DFT results

Mg$_3$NiO$_4$ (#139) / DFT-PBEsol / G-modulus: 117 GPa / elastic modulus: 287 GPa